DFT results

* wurtzite gallium(III) nitride, Ca–Sc complex (Ca_Ga–Sc_Ga), charge 0, spin 1/2, about C1 symmetry, nucleus: Ga with 4 N at 1.92 to 1.99 Å, 1.99 Å from the atom with the most spin: DD-PBE0 on HSE06 geometries (remark: the isotropic part lacks core polarization) A_iso(⁶⁹Ga) -78.3 MHz, ⁶⁹Ga anisotropic hyperfine parameter b (A∥ = a + 2b) -2.00 MHz